Computed values

Compound; Symmetry; Case; Functional; Remark; Substitutional energy [eV]
Zn3InGaO6; R3m; Mg_In, 1 in 4; DFT (PBE); doubtful; -0.4